Calculated properties

F4 Fe1 [P4̄2₁m, no. 113] by r2SCAN+U -> E(lowest non-FM order) − E(FM) -3 meV per magnetic atom